Calculated properties

Crystal	System	Theory	Remark	Segregation energy from substitutional solution in bulk ruthenium (negative when the solute is bound) [eV]
Sc at the Σ7 (21-30)[0001] symmetric tilt grain boundary in hcp Ru	substituting for Ru 2.7 Å from the boundary plane, one solute atom per 0.61 nm²	r²SCAN	this method missed its lab check	-1.20